DFT results

crystal, symmetry, case, method, result, experiment
In2GaAl3N6, P31m, -, TASK, directionally averaged hole effective mass (harmonic mean) 0.613 m_e, -
tantalum hemihydride, I4₁/amd, -, r2SCAN meta-GGA, formation energy from the elements -0.12 eV per atom, "Ta2H (phase not stated): formation enthalpy = -32.6 kJ/mol, or -0.113 eV/atom (single crystal, 298 K)"
YSc₂InN₄, P4mm, under biaxial strain of +1.5% in the (001) plane, DFT (PBEsol), elastic strain energy 5.607 meV/atom; mean in-plane stress (negative in compression) 4.888 GPa, -
Sn₂GeSTe₂, P3m1, -, HSE06 hybrid DFT, calculated bandgap 0.54 eV, -